Calculated properties

Interstitial H next to interstitial H in cubic Y2O3 in Ia-3 (charge 0, C1 symmetry, local vibrational mode: the 4th highest of 6) was studied in r²SCAN (remark: the structure may be metastable in r2SCAN), where its isotope shift of the harmonic wavenumber (D in place of H at both of the defect's H) equals -255.3 cm-1 and its harmonic H/D wavenumber ratio (D in place of H at both of the defect's H) equals 1.362.
Within r²SCAN, the La_Ca-H_i associate in fluorite calcium fluoride (charge 0, C4v symmetry, local vibrational mode: the highest of 2, mainly a stretch of La-H) is found to have an isotope shift of the harmonic wavenumber (D in place of the defect's H) of -311.9 cm-1 and a harmonic H/D wavenumber ratio (D in place of the defect's H) of 1.395.
The C_As-H_i associate in CuAu-type As2GaIn (In and Ga in alternate (001) planes (the real alloy is mostly random), charge 0, Cs symmetry, local vibrational mode: the 3rd highest of 6, a bend or wag of H across its bond to C) was studied in r²SCAN (remark: the structure may be metastable in r2SCAN), where its isotope shift of the harmonic wavenumber (¹³C in place of ¹²C at the defect's C) equals -4.5 cm-1.
The V_As-H_i associate in zinc-blende aluminum arsenide in F-43m (charge +2, C3v symmetry, local vibrational mode: the 3rd highest of 3, mostly of atoms other than the defect's H, in a phonon gap) was studied in r²SCAN (remark: its lab check passed, but had no case like this), where its isotope shift of the harmonic wavenumber (D in place of the defect's H) equals -2.9 cm-1 and its harmonic H/D wavenumber ratio (D in place of the defect's H) equals 1.011.